Within PBE, Mg4V2O9 (P-3c1) is found to have a lowest q = 0 optical phonon frequency ν_opt (minus sign if imaginary) of 70.88 cm^-1.

Within CHGNet 0.3.0 (machine-learned potential), a sheet of ZrNCl (zirconium nitride chloride) (ε_biax = -2.4% in plane) is found to have a lowest q = 0 optical phonon frequency ν_opt (minus sign if imaginary) of 25.60 cm^-1.

2H-tungsten diselenide (biaxially strained by -4.5% in the (0001) plane) was studied in PBE+D3(BJ), where its lowest q = 0 optical phonon frequency ν_opt (minus sign if imaginary) equals 29.00 cm^-1, its average electronic part of the relative permittivity equals 13.58 and its directionally averaged long-wavelength refractive index equals 3.685. In experiments on unstrained WSe2 (P63/mmc), the refractive index is 4.5 (at 589 nm, only one index listed).

ScInO3 (P6_3/mmc) was studied in PBEsol, where its lowest q = 0 optical phonon frequency ν_opt (minus sign if imaginary) equals 69.32 cm^-1, its average electronic part of the relative permittivity equals 4.680, its directionally averaged long-wavelength refractive index equals 2.163 and its n_e − n_o equals -0.014.

Within PBEsol, ScNbO4 (P-4m2) (at 9 GPa) is found to have a lowest q = 0 optical phonon frequency ν_opt (minus sign if imaginary) of -121.1 cm^-1 and an average electronic part of the relative permittivity of 6.903.

Within SevenNet-0 (machine-learned potential), TiCrCo2Sb2 (R3m) is found to have a lowest q = 0 optical phonon frequency ν_opt (minus sign if imaginary) of 73.32 cm^-1.

Within PET-MAD-S 1.6 (machine-learned potential), Sc2AlGaSb4 (P4/mmm) is found to have a lowest q = 0 optical phonon frequency ν_opt (minus sign if imaginary) of -40.85 cm^-1.

Al4As3Sb (Pmm2) (-2.4% biaxial strain in the (100) plane) was studied in PBE, where its lowest q = 0 optical phonon frequency ν_opt (minus sign if imaginary) equals 65.22 cm^-1.